DFT results

1. MnNaSb (P4/nmm, no. 129), start: r²SCAN: G0W0 from r²SCAN r2SCAN+G0W0 band gap 1.30 eV, G0W0/r2SCAN lowest spin-allowed direct bandgap 1.73 eV, CBM spin splitting (G0W0, r²SCAN starting point) 0.00 eV, exchange splitting of the valence band maximum from G₀W₀ on top of r²SCAN 0.00 eV